[r²SCAN+rVV10] Sn6PSe3S2 (C2/m, #12): theoretical energy gap including spin-orbit interaction = 0.00 eV
[r2SCAN] AlNbO4 (Pnc2, #30): d_NN(Al–O) = 1.84 Å, d_NN(Nb–O) = 1.88 Å
[r²SCAN+rVV10] C6H17Cl3GeO2P2 (P-1): theoretical band gap = 4.05 eV
[r²SCAN+rVV10] SrCaSn2Te4 (P2/m, #10): electron mass 2° off the a-axis = 0.20 m_e, m_e*[010] = 0.23 m_e, electron effective mass at 2° from the normal to the ab plane = 1.5 m_e
[r2SCAN] Ca8PdAu2 (C2/m): small-sphere absorption in water over the 400–700 nm range = 48 μm²/μm³, small-sphere absorption in water over the 700–1350 nm range = 7.8 μm²/μm³
[r2SCAN] Rh3PtGe4 (Pm, #6): 4d-projected local density of states at the Fermi level per eV per rhodium atom = 0.33, 5d-projected local density of states at the Fermi level per eV per platinum atom = 0.13, 4s-projected local density of states at the Fermi level per eV per germanium atom = 0.028, 4p-projected local density of states at the Fermi level per eV per germanium atom = 0.21
[r2SCAN] Y2IrPtAl4 (Amm2, #38): heat of formation = -1.00 eV atom⁻¹
[r2SCAN] NaFeAs (P4/nmm, #129): conduction-band effective mass parallel to the ab plane = 2.3 m_e, electron effective mass along c = 1.8 m_e
[r2SCAN] Mg3Zr (P4/nmm, #129) (remark: elastically unstable): ρ = 2.99 g/cm³
[r2SCAN] AgRhF6 (Fm-3m, #225): average Bader volume per Ag atom = 17.6 Å³, average Bader volume per Rh atom = 9.9 Å³, average Bader volume per F atom = 15.6 Å³
[r2SCAN] SrIr2 (P63/mmc): resistivity–mean free path product along the worst axis = 13.1 ×10⁻¹⁶ Ω m²
[r²SCAN+U] BaWF6 (C2/m): absolute local spin moment on W including SOC = 0.90 Bohr magnetons, total m_s (with SOC) = 1.96 μB per formula unit